First-principles data

With GGA-PBEsol, we obtain for Si2AsN3 (P21) (remark: doubtful: the cell and its end members may not have kept one structure) an energy of mixing from SiN2 and SiAs2 in the Pa-3 structure of 359.3 meV/atom.